First-principles data

As$_{2}$HfO$_{8}$Sr (C2/m, monoclinic)
functional: r2SCAN
remark: has imaginary modes; without LO-TO splitting
highest-frequency Γ mode without LO–TO splitting: 955 1/cm